First-principles data

hybrid DFT (HSE06) run on LiZnP (lithium zinc phosphide) (#186) finished: calculated E_g^dir = 2.054 eV